Computed values

Within r2SCAN meta-GGA, the (10$\bar{1}$0) surface plane of TiPdGe [P$\bar{6}$2m] (18.9 Å thick film) is found to have a γ$_{surf}$ of 1.7 J/m^2.

Within PBE+D3(BJ), PdTa$_{2}$S$_{2}$Se$_{4}$ [Cm] is found to have a DOS near E$_{F}$ (about ±0.2 eV) of 0.149 states/eV per atom.

Within DFT (PBE), a Sb substitutional on Bi ($\mathrm{Sb_{Bi}}$) in CsBi$_{2}$ [Fd$\bar{3}$m] (1/16 substitution) (remark: doubtful: it includes the strain energy of another functional's geometry) is found to have an energy of substitution of 0.1 eV.

TiSnGeSiO$_{8}$ [P1] was studied in r2SCAN+D3(BJ)-ATM, where its average electronic part of the relative permittivity equals 2.645 and its directionally averaged long-wavelength refractive index equals 1.626.

Within DFT (PBEsol), a Mg substitutional on Ga ($\mathrm{Mg_{Ga}}$) in InGaPAs [P$\bar{4}$m2] (+1.5% biaxial strain in the (001) plane (indexed on the ordered cell), 1 in 8) (remark: doubtful) is found to have an energy of substitution of 0.3 eV.

Within PBE0@PBE, the (010) surface plane of Cd$_{2}$ZnSeTe$_{2}$ [Imm2] (6.6 Å thick film) is found to have an ionization energy of 6.0 eV.

The (110) surface of YAuPb [F-43m] (11.9 Å film) was studied in PET-MAD-S 1.6 (machine-learned potential), where its γ$_{surf}$ equals 1.1 J/m^2.

The (001) surface of HfGeO4 [I41/a] (10.5 Å film) was studied in r2SCAN meta-GGA, where its CBM depth below vacuum equals 3.5 eV.